According to PBEsol, the (001) CuSn2 surface (Pnma, No. 62) (11.7 Å thick film) (remark: doubtful) has a density of states within about 0.2 eV of the Fermi level of 0.478 states/eV per atom.